Task: estimate the LDA result for Pb4Hg4S7Se in Cm (on the lattice of Pb4Cd4S7Se).
Answer: calculated minimum direct energy gap 1.023 eV